Simulation summary

CrZr5 [Cmmm] by AM05 (remark: doubtful: it includes the strain energy of another functional's geometry) => formation energy 0.2 eV/atom
sodium nitrite [Amm2] by DFT (PBEsol) => formation energy -0.9 eV/atom [experimental value: NaNO2 (rhombic, Imm2): formation enthalpy = -359 kJ/mol, or -0.93 eV/atom (298 K)]
ordered Na0.5Li0.5CaSb0.5P0.5 [Pm] by PET-MAD-S 1.6 (machine-learned potential) => formation energy -1.0 eV/atom
ordered CuS0.4Se0.2Te0.4 [R3m] by r²SCAN+D3(BJ)-ATM => formation energy -0.2 eV/atom
ordered In0.25Al0.25Ga0.5Sb [I-4] by DFT (PBEsol) => formation energy -0.1 eV/atom
ordered Cs0.5Rb0.5MgP [P4mm] by DFT (PBEsol) => formation energy -0.6 eV/atom
AgPtY2 [Fm-3m] by HSE06 hybrid DFT => formation energy -0.9 eV/atom
Zn2YSi2 [C2/m] by HSE06 hybrid DFT (remark: doubtful: it includes the strain energy of another functional's geometry) => formation energy -0.4 eV/atom
CoAsS4 [C2/m] by vdW-DF2 => formation energy -0.3 eV/atom
Sn2Ge9C [P3m1] by HSE06 hybrid DFT => formation energy 0.3 eV/atom
SnSiO4 [P2/c] by r2SCAN meta-GGA => formation energy -2.3 eV/atom
Ag2AuSc [P4mm] by DFT (PBEsol) => formation energy -0.4 eV/atom
Sn3YSb4 [Pm-3m] by r²SCAN+rVV10 (remark: doubtful: it includes the strain energy of another functional's geometry) => formation energy -0.3 eV/atom
Cd3SeTe2 [Imm2] by DFT (PBEsol) => formation energy -0.4 eV/atom
HfWRuC [P-6m2] by WC => formation energy -0.3 eV/atom
MgIr3V2 [P4/mmm] by r2SCAN meta-GGA => formation energy -0.5 eV/atom
MoCr3W2 [Amm2] by HSE06 hybrid DFT (remark: doubtful: the reference from which the result counts may be unsound) => formation energy 0.6 eV/atom
ReWTe4 [R3m] by r²SCAN+rVV10 => formation energy 0.1 eV/atom
HgPb2Sn2Te5 [Imm2] by r2SCAN meta-GGA => formation energy -0.3 eV/atom
barium carbonate [Imm2] by MACE-MPA-0 (machine-learned potential) => formation energy -2.4 eV/atom [experimental value: BaCO3 (witherite, Pnma): formation enthalpy = -1219 kJ/mol, or -2.527 eV/atom (298 K)]
Zn3HgCd2Te6 [P3m1] by r²SCAN+SOC => formation energy -0.5 eV/atom
ordered Mg0.25Hg0.75S0.5Te0.5 [R3m] by HSE06 hybrid DFT (remark: doubtful: it includes the strain energy of another functional's geometry) => formation energy -0.5 eV/atom
ordered ZnSn0.5Si0.5SbP [P1] by PET-MAD-S 1.6 (machine-learned potential) => formation energy -0.2 eV/atom
Cd2CaO3 [P-3m1] by r2SCAN meta-GGA => formation energy -1.9 eV/atom
ordered Ba0.5Ca0.5Si2 [C222_1] by HSE06 hybrid DFT => formation energy -0.3 eV/atom
LaRhAsF [P4/nmm] by PET-MAD-S 1.6 (machine-learned potential) => formation energy -2.2 eV/atom
ordered Mg0.5Hg0.5S [R-3m] by r2SCAN meta-GGA => formation energy -0.9 eV/atom
ordered Pb2CdSe2.5S0.5 [C2/m] by r2SCAN meta-GGA => formation energy -0.7 eV/atom
NaCaScF6 [P3] by DFT-LDA => formation energy -4.0 eV/atom
Ga2Ru3Sr [P6/mmm] by DFT (PBEsol) => formation energy -0.1 eV/atom
ordered LaSc2In0.5Ga2.5 [I4/mmm] by DFT (PBEsol) => formation energy -0.6 eV/atom
Y2Si [I4/mcm] by r²SCAN+rVV10+SOC => formation energy -0.6 eV/atom